r2SCAN gives the (110) surface of aluminum arsenide AlAs (6.0 Å film) an E_surf of 0.9 J m-2. WC predicts that the (111) surface of L12 PtNi₃ (4.2 Å film) has a N(E) within ~0.2 eV of EF of 1.856 states/eV per atom, a spin polarization ratio near the Fermi energy of -76.88 % and a highest spin moment of any atom of 0.780 Bohr magnetons. PET-OMAD-S (machine-learned potential) gives tetragonal CsKAgBiI₂Br₄ [I4̄m2] a highest phonon frequency at q = 0 for the cell used in the calculation of 164.2 cm^-1. PBEsol gives Y substituting for La in LaB6 [Pm-3m] (1 in 8) a N(E) within ~0.4 eV of EF of 0.130 states/eV per atom. PBEsol gives the (110) surface of Au [Im-3m] (4.6 Å film) a calculated band gap Eg of 0.0 eV. Experimentally, bulk Au (Fm-3m) has a band gap of 0 eV (a metal, no gap). PET-OMAD-S (machine-learned potential) predicts that trigonal Ba-Sr-Ga-Al compound BaSrGa₃Al [P3m1] has a lowest Γ-point phonon frequency excluding acoustic modes (imaginary reported as negative) of 60.97 cm^-1. MACE-MPA-0 (machine-learned potential) predicts that tetragonal Fe-Co-Ni compound FeCoNi [I4mm] has an atomic volume of 11 Å3/atom. PBE predicts that a freestanding sheet of Sn₄Te₅SSe₂ (remark: doubtful) has a work function Φ of 4.9 eV. PBEsol predicts that the (110) surface of tetragonal Au-Pt compound AuPt [P4/mmm] (9.9 Å film) has an E_surf of 1.7 J m-2. optB88-vdW predicts that barium replacing strontium in CsCl-type SrCd (1 in 16) (remark: doubtful: it includes the strain energy of another functional's geometry) has an energy of substitution of 0.0 eV. r2SCAN gives cubic zinc cadmium oxide ZnCd₃O₄ [P4̄3m] an atomic volume of 15 Å3/atom. LDA gives the (010) surface of orthorhombic niobium oxide Nb₂O₅ [Pmmn] (6.4 Å film) (remark: doubtful: it includes the strain energy of another functional's geometry) an E_surf of 1.0 J m-2.